First-principles data

Calculations on a neutral Ni vacancy in Ni2Sn3 [P63/mmc] (30-atom cell, Sn-rich) with HSE06 (remark: doubtful: it includes the strain energy of another functional's geometry) yield an energy of formation of 0.60 eV. With HSE06, we obtain for the neutral V_Cu defect (next to 5 Al, 6 Cu and 1 Ga) in Cu₇GaAl₄ [P-1, #2] (24-atom cell, from the pure elements) (remark: doubtful: it includes the strain energy of another functional's geometry) an energy of formation of 0.86 eV. Calculations on the neutral Al_Cr defect in CrFe₂Al [P4/mmm, #123] (32-atom cell, from the pure elements) with r2SCAN (remark: doubtful: the cells may be in different spin or electronic states, so their differences needn't come from the stated change) yield an energy of formation of -1.81 eV. Calculations on a neutral Pd vacancy (14-fold site) in Zr3Pd2Zn [P4mm] (24-atom cell, from the pure elements) with r2SCAN yield an energy of formation of 2.16 eV. Calculations on the neutral V_Sn defect in La₅CoSn [P4/mmm, #123] (28-atom cell, from the pure elements) with r2SCAN yield an energy of formation of 3.77 eV. With PBEsol, we obtain for a neutral Ga vacancy (site 3 of 3) in InGa5As6 [P-4m2] (24-atom cell, from the pure elements) an energy of formation of 3.17 eV. Calculations on the neutral V_Ni defect (next to 2 Fe, 6 Ni and 4 Pt) in FePt₄Ni₃ [P4mm, #99] (32-atom cell, from the pure elements) with PET-OMat-S (machine-learned potential) yield an energy of formation of 1.36 eV. Calculations on the neutral Sb_Y defect (next to 1 Ge, 2 Sb and 3 Se) in Y₆Ge₂SbSe₃ [P-1, #2] (36-atom cell, from the pure elements) with r2SCAN yield an energy of formation of 3.50 eV. Calculations on the neutral Ta_Co defect (site 2 of 2) in TaCo₆Al [P-6m2, #187] (24-atom cell, from the pure elements) with HSE06 (remark: doubtful: it includes the strain energy of another functional's geometry) yield an energy of formation of 1.38 eV. Calculations on the neutral Vac_Ta defect in TaV₂Si₆ [C222, #21] (36-atom cell, from the pure elements) with optB88-vdW (remark: doubtful: it includes the strain energy of another functional's geometry) yield an energy of formation of 2.76 eV. Calculations on the neutral Bᵢ defect in Bi₄Se₂S [R-3m, #166] (28-atom cell, from the pure elements) with MS1 (remark: doubtful: it includes the strain energy of another functional's geometry) yield an energy of formation of 2.59 eV. With r2SCAN+D3(BJ), we obtain for the neutral V_Zr defect (site 1 of 2) in Zr₃MoRu₂Si₃ [Cm, #8] (27-atom cell, from the pure elements) an energy of formation of 5.23 eV. With HSE06, we obtain for a neutral Zn vacancy in CaPt2ZnSi [P4/nmm] (30-atom cell, from the pure elements) (remark: doubtful: it includes the strain energy of another functional's geometry) an energy of formation of 1.41 eV. With r2SCAN, we obtain for the neutral La_Y defect in La₃Y₂Sn₃ [P6₃/mcm, #193] (32-atom cell, from the pure elements) an energy of formation of 0.11 eV. Calculations on a neutral Bi vacancy in LiSrBi [Pnma] (24-atom cell, from the pure elements) with TPSS (remark: doubtful: it includes the strain energy of another functional's geometry) yield an energy of formation of 3.65 eV. With HSE06, we obtain for the neutral P_N defect (site 3 of 4) in CaP₂N₄ [Cc, #9] (28-atom cell, from the pure elements) (remark: doubtful: it includes the strain energy of another functional's geometry) an energy of formation of 4.22 eV. Calculations on a neutral Mg vacancy (next to 4 Se and 2 Te) in Mg2Pb2Se3Te [P1] (32-atom cell, from the pure elements) with HSE06 (remark: doubtful: it includes the strain energy of another functional's geometry) yield an energy of formation of 3.33 eV. With PET-OMat-S (machine-learned potential), we obtain for the neutral V_Ga defect (site 1 of 3) in Sr₂ZnGa₄Al₃ [P-4m2, #115] (30-atom cell, from the pure elements) an energy of formation of 1.08 eV. With HSE06, we obtain for the neutral V_Nb defect in TiNbWN₃ [P-6, #174] (36-atom cell, from the pure elements) (remark: doubtful: it includes the strain energy of another functional's geometry) an energy of formation of 4.44 eV. With PBEsol, we obtain for the neutral V_Se defect in La₃SeO₃ [R-3, #148] (28-atom cell, from the pure elements) an energy of formation of 4.56 eV. Calculations on the neutral V_Hf defect in ScHfCo₂ [P4/mmm, #123] (32-atom cell, from the pure elements) with PBEsol yield an energy of formation of 3.29 eV. Calculations on a neutral Li interstitial in BaLaNO [R3m] (28-atom cell, from the pure elements) with HSE06 (remark: doubtful: it includes the strain energy of another functional's geometry) yield an energy of formation of 1.24 eV. Calculations on the neutral Ru_Si defect in Sc₄Ru₃Si [P4/mmm, #123] (32-atom cell, from the pure elements) with PBEsol yield an energy of formation of 0.87 eV. Calculations on the neutral Vac_Nb defect in NbV₂Ga₂ [C2/m, #12] (30-atom cell, from the pure elements) with r2SCAN yield an energy of formation of 2.33 eV. Calculations on the neutral V_Y defect (next to 4 Ge and 3 Pd) in Y₄Pd₃Ge [Pmm2, #25] (32-atom cell, from the pure elements) with PBEsol yield an energy of formation of 3.31 eV. Calculations on the neutral Ptᵢ defect in La₂Ir₃PtSn₄ [P-4m2, #115] (30-atom cell, from the pure elements) with HSE06 (remark: doubtful: it includes the strain energy of another functional's geometry) yield an energy of formation of 0.24 eV. With r2SCAN, we obtain for a neutral V-on-Ta antisite in TaVSi [P-62m] (27-atom cell, from the pure elements) (remark: doubtful) an energy of formation of 0.57 eV. Calculations on a neutral C vacancy in Ti4CSb2P [P-3m1] (32-atom cell, from the pure elements) with SCAN+rVV10 (remark: doubtful: it includes the strain energy of another functional's geometry) yield an energy of formation of 2.65 eV. Calculations on the neutral V_Y defect in YGaF₆ [Fm-3m, #225] (32-atom cell, from the pure elements) with LDA (remark: doubtful: it includes the strain energy of another functional's geometry) yield an energy of formation of 21.38 eV. With r2SCAN, we obtain for the neutral V_Sb defect in ordered LaPtSb₀.₅P₀.₅ [P3m1, #156] (24-atom cell, from the pure elements) an energy of formation of 2.30 eV. Calculations on the neutral Vac_Mo defect (site 1 of 3) in Mo₃VS₅Se₃ [P3m1, #156] (36-atom cell, from the pure elements) with r2SCAN+D3(BJ) yield an energy of formation of 6.09 eV. With SCAN, we obtain for the neutral V_Bi defect in Ti₆InBi [Amm2, #38] (32-atom cell, from the pure elements) (remark: doubtful: it includes the strain energy of another functional's geometry) an energy of formation of 3.88 eV.